Computed values

CuMn<sub>7</sub>O<sub>8</sub> [P4/mmm] | r2SCAN+rVV10 (remark: not the ground state) | near-Fermi-level density of states (DOS, window half-width ≈ 0.4 eV) 0.238 states/eV per atom | spin polarization near E<sub>F</sub> 76.91 % | largest on-site spin moment 4.336 Bohr magnetons
CaNi2Sb2O4Se2 [I4/mmm], +2.4% uniaxial strain along [110] | OFR2 | near-Fermi-level density of states (DOS, window half-width ≈ 0.4 eV) 0.470 states/eV per atom
Co<sub>2</sub>PtSc [P4/mmm], spins up-up-down-down | GGA-PBEsol | near-Fermi-level density of states (DOS, window half-width ≈ 0.4 eV) 1.300 states/eV per atom | largest on-site spin moment 1.162 Bohr magnetons | total energy relative to the calculation initialised with parallel magnetic moments 23.53 meV per Co atom
Co<sub>6</sub>TaTi<sub>5</sub> [Cmmm] | r2SCAN+rVV10 | near-Fermi-level density of states (DOS, window half-width ≈ 0.4 eV) 0.676 states/eV per atom | spin polarization near E<sub>F</sub> 68.97 % | largest on-site spin moment 1.418 Bohr magnetons
CoNi<sub>2</sub>RuSi<sub>8</sub> [R-3m], at 12 GPa | HSE | near-Fermi-level density of states (DOS, window half-width ≈ 0.4 eV) 0.192 states/eV per atom
Ti2Nb2CrN5 [R-3m], R-3m order with 14% unlike pairs | r²SCAN | near-Fermi-level density of states (DOS, window half-width ≈ 0.4 eV) 0.417 states/eV per atom | spin polarization near E<sub>F</sub> 2.12 % | largest on-site spin moment 2.458 Bohr magnetons | energy measured from that of the R-3m ordering with an unlike-pair fraction of 29% 15.26 meV atom⁻¹
O<sub>9</sub>Sr<sub>3</sub>Ta<sub>2</sub>Ti [P-3m1], -1.6% uniaxial strain along [11-20] | GGA-PBEsol | near-Fermi-level density of states (DOS, window half-width ≈ 0.4 eV) 0.218 states/eV per atom | E(ε) − E(0) 2.399 meV atom⁻¹ | applied uniaxial stress (σ > 0 for tension) -3.615 GPa
BaNbO<sub>6</sub>PbTi [I4/mmm] | AM05 | near-Fermi-level density of states (DOS, window half-width ≈ 0.4 eV) 0.233 states/eV per atom
CrMnO<sub>8</sub>Sb<sub>2</sub> [Cmmm], +2.25% shear strain between [010] and [100] | AM05 | near-Fermi-level density of states (DOS, window half-width ≈ 0.4 eV) 0.219 states/eV per atom | spin polarization near E<sub>F</sub> 69.88 % | largest on-site spin moment 3.529 Bohr magnetons
Au<sub>4</sub>In<sub>3</sub>Sb<sub>2</sub>Sn<sub>3</sub> [R3m], +0.5% biaxial strain in the (0001) plane | HSE | near-Fermi-level density of states (DOS, window half-width ≈ 0.4 eV) 0.376 states/eV per atom
Ir<sub>3</sub>MnNb<sub>2</sub> [Cmmm], spins parallel | HSE | near-Fermi-level density of states (DOS, window half-width ≈ 0.4 eV) 0.433 states/eV per atom | spin polarization near E<sub>F</sub> -36.89 % | largest on-site spin moment 3.580 Bohr magnetons
Ga<sub>2</sub>InN<sub>6</sub>Sb<sub>3</sub> [Amm2], on the lattice of InGa2Al3N6 | GGA-PBEsol | near-Fermi-level density of states (DOS, window half-width ≈ 0.4 eV) 0.263 states/eV per atom
BaFeMnP<sub>2</sub> [I-4m2] | optB88-vdW | near-Fermi-level density of states (DOS, window half-width ≈ 0.4 eV) 0.866 states/eV per atom | spin polarization near E<sub>F</sub> -32.26 % | largest on-site spin moment 0.809 Bohr magnetons
Si3Nb4N7 [R-3m], at 6 GPa | r²SCAN | near-Fermi-level density of states (DOS, window half-width ≈ 0.4 eV) 0.373 states/eV per atom
ordered PtS<sub>0.25</sub>Se<sub>1.5</sub>Te<sub>0.25</sub> [P3m1] | LDA | near-Fermi-level density of states (DOS, window half-width ≈ 0.4 eV) 0.294 states/eV per atom
IrNbSi [Pnma] | r²SCAN | near-Fermi-level density of states (DOS, window half-width ≈ 0.4 eV) 0.333 states/eV per atom | arithmetic mean of the Voigt and Reuss shear moduli 134.1 GPa | VRH-averaged elastic modulus E 343.7 GPa | ν (Hill average) 0.282 | polycrystalline longitudinal elastic wave velocity v<sub>l</sub> 6.136 km/s | S-wave velocity of the polycrystalline material 3.383 km/s
NiPtSi<sub>4</sub>Zr<sub>2</sub> [Cmc2<sub>1</sub>], Cmc21 order with 100% unlike pairs | LDA | near-Fermi-level density of states (DOS, window half-width ≈ 0.4 eV) 0.519 states/eV per atom
Sn2V2SSe7 [P3m1], on the lattice of Ti2V2SSe7 | r2SCAN+D3(BJ) | near-Fermi-level density of states (DOS, window half-width ≈ 0.4 eV) 0.405 states/eV per atom | spin polarization near E<sub>F</sub> 10.56 % | largest on-site spin moment 1.202 Bohr magnetons
Nb<sub>2</sub>PtS<sub>6</sub> [P-1], Cm order | r2SCAN+D3(BJ) | near-Fermi-level density of states (DOS, window half-width ≈ 0.4 eV) 0.415 states/eV per atom | energy relative to the C2/m ordering -0.001 meV atom⁻¹
HfNbTe<sub>4</sub> [P-3m1] | HSE03 | near-Fermi-level density of states (DOS, window half-width ≈ 0.4 eV) 0.389 states/eV per atom
Au<sub>3</sub>PdSn<sub>3</sub> [R-3] | GGA-PBEsol | near-Fermi-level density of states (DOS, window half-width ≈ 0.4 eV) 0.392 states/eV per atom
Mn<sub>6</sub>Mo<sub>2</sub>Si<sub>3</sub>W [C2/m] | r²SCAN | near-Fermi-level density of states (DOS, window half-width ≈ 0.4 eV) 0.491 states/eV per atom
SrScS2 [Imma], C2/m order | AM05 | near-Fermi-level density of states (DOS, window half-width ≈ 0.4 eV) 0.446 states/eV per atom
ordered CoS<sub>0.25</sub>Se<sub>0.75</sub> [Pmn2<sub>1</sub>] | MS0 | near-Fermi-level density of states (DOS, window half-width ≈ 0.4 eV) 0.420 states/eV per atom